formula	space group	case	theory	work function [eV]
monoclinic TiMoSi₄	C2/m, no. 12	(001) slab, d_slab = 21.2 Å	HSE06	4.33
Zr3Pt3ZnAl2	-	(010) film, about 12 Å thick ({10-10} on the underlying hexagonal axes)	SCAN+rVV10	4.15
hexagonal Ag₅Se	P6̄2m, no. 189	(101̄0) slab, d_slab = 4.4 Å	HSE06	4.08
Sr₄Ca₃	-	(110)-oriented film, slab thickness ca. 10 Å, Miller indices {110} in the underlying cubic lattice, Sc substitution at the outermost Ca positions	vdW-DF-cx	1.26